We ran r2SCAN on tetragonal BaPd3Y2 (P4/mmm, No. 123) and found that its formation energy is -0.8 eV per atom.
We ran r2SCAN on orthorhombic AlLiMo2N4 (Pnnm, No. 58) and found that its bulk modulus K is 273 GPa.
When Mg16Sn8Ge8AsN31 (P1) is calculated with HSEsol, the theoretical band gap is 2.5 eV.
We ran r2SCAN on orthorhombic B2MnTh(112) surface (Pnma, No. 62) and found that its work function is 3.3 eV.
We ran r2SCAN on rhombohedral AsH4Si2 (R-3, No. 148) and found that its volumetric mass density is 1.80 g/cm3, its energy above the convex hull of competing phases is 23 meV/atom and its cohesive energy per atom is 3.09 eV per atom.
We ran r2SCAN on tetragonal Al2CuN4P (I-4, No. 82) and found that its rigidity modulus is 126 GPa and its elastic modulus (E) is 318 GPa.
When trigonal As2C2Hf3 (P-3m1, No. 164) is calculated with r2SCAN, the formation energy is -0.8 eV per atom.
When the (21-30) surface of Hf5Sn3 (P63/mcm) is calculated with r2SCAN, the γ_surf is 1.6 J/m².
When orthorhombic Al4BaCo(001) surface (Pmma, No. 51) (NSP calculation) is calculated with r2SCAN, the work function is 1.8 eV.
When a Cu interstitial (Cu_{i}) in monoclinic Ge2O7Tl2 (C2/m, No. 12) is calculated with r2SCAN, the V(host + one Cu atom) − V(host) is 14.1 Å³ and the net spin moment change of the simulation cell after inserting one copper atom is 0.00 μB.
We ran r2SCAN on tetragonal In3O2Y6 (I4/mmm, No. 139) and found that its surface energy γ of the lowest-energy face in its most stable termination is 0.70 J/m² and its Φ (lowest-energy face, lowest-energy termination) is 3.16 eV.
When triclinic InMg6Se7Te7Zn7(101) surface (P1, No. 1) is calculated with r2SCAN (remark: may be polar), the γ_surf is 0.5 J/m².